Simulation summary

Calculations on vacancy-mediated Au diffusion on the Ti sublattice in C54-TiSi2 (path: the lowest for long-range travel along one line) with r²SCAN (remark: not checked against measurements) yield a migration barrier of 4.42 eV.
Calculations on Ni diffusion via vacancies in Ta2N in P-31m (replacing tantalum, with a tantalum-site vacancy as its partner) with PBEsol on r2SCAN geometries (remark: not checked against measurements; activation energies built on it missed their lab check) yield a migration barrier (within the (001) plane) of 3.24 eV and a upper bound on the migration barrier (in all three dimensions) of 3.42 eV.
Calculations on Zn hopping between interstitial positions in TiN in Fm-3m with optB86b-vdW on r2SCAN geometries (remark: not checked against measurements) yield a migration barrier (in all three dimensions) of 1.27 eV and a solution energy at the highest saddle (against bulk Zn) of 10.40 eV.
Calculations on Cr diffusion via vacancies in Al3Sc in Pm-3m (replacing aluminum, with an aluminum-site vacancy as its partner) with RPBE on r2SCAN geometries (remark: not checked against measurements; activation energies built on it missed their lab check) yield a migration barrier (in all three dimensions) of 1.14 eV and a top of the highest hop in which the guest moves (above the lowest guest-vacancy pair) of 1.14 eV.
Calculations on O hopping between interstitial positions in wurtzite AlN (path: the lowest for long-range travel, charge 0) with r²SCAN (remark: not checked against measurements) yield a migration barrier of 1.76 eV, a migration volume (positive if pressure raises the barrier) of 0.9 Å³, a slope of the migration barrier with tensile biaxial strain in the (001) plane of -128 meV/%, a slope of the migration barrier with tensile strain under uniaxial stress along [100] (minimum over orientations) of -68 meV/% and a slope of the migration barrier with tensile strain under uniaxial stress along [100] (maximum over orientations) of -1 meV/%.
With HSE, we obtain for Mn hopping between interstitial positions in monoclinic HfO2 (path: the lowest for long-range travel within one plane, charge +3) (remark: not checked against measurements) a migration barrier of 2.88 eV.
Calculations on Li diffusion via vacancies in Ti5Si3 in P63/mcm (replacing titanium, with a titanium-site vacancy as its partner) with RPBE on r2SCAN geometries (remark: not checked against measurements; activation energies built on it missed their lab check) yield a migration barrier (along [001]) of 2.40 eV, a upper bound on the migration barrier (in all three dimensions) of 2.58 eV and a top of the highest hop in which the guest moves (above the lowest guest-vacancy pair) of 1.47 eV.
With RPBE, we obtain for diffusion of the Si self-interstitial along the coincidence interface of tetragonal MoSi2(110) with Ti-terminated TiN(111) (4:9 coincidence cell, rotation angle 0.1°, TiN strained by 0.9% and 0.6%) (remark: the same calculation in r2SCAN missed its lab check; an idealized interface; may depend on the cell's width) a migration barrier (along [-111]) of 1.11 eV, a migration barrier (in the plane, perpendicular to [-111]) of 1.11 eV, a migration barrier in the easiest direction minus the bulk's of 0.73 eV and a migration barrier in the easiest direction minus the bulk's, plus the segregation energy of -1.47 eV.
With GGA-PBEsol, we obtain for Ru migration by the vacancy mechanism in Rh in Fm-3m (path: the lowest for long-range travel, on Rh's site, paired with a vacancy of Rh) a migration barrier of 2.36 eV.
With RPBE, we obtain for the Si adatom on the FeB-type HfSi(100) surface with Si termination (non-reconstructed surface, lowest-γ termination) (remark: the same calculation in r2SCAN missed its lab check on pure metals' adatoms; uses lower magnetic states in which it wasn't relaxed; this ideal face wouldn't be stable in equilibrium) a migration barrier (along [010]) of 0.67 eV and a migration barrier (across [010]) of 1.22 eV.
Calculations on the tantalum vacancy on the Si/Ta-terminated (101) face of Ta2Si in the CuAl2 structure (non-reconstructed surface, lowest-γ termination) with GGA-PBEsol (remark: the same calculation in r2SCAN missed its lab check on pure metals' adatoms; a lower path may exist; this ideal face wouldn't be stable in equilibrium) yield a migration barrier (across [-1-11]) of 3.38 eV and an activation energy of diffusion, formation plus migration (across [-1-11], stoichiometric crystal at 300 °C) of 3.59 eV.
With GGA-PBEsol, we obtain for vacancy-mediated Na diffusion on the Zn sublattice in zincite (ZnO) (path: the lowest for long-range travel within one plane, charge -3) (remark: the pair may not be bound; not checked against measurements) a migration barrier of 1.12 eV.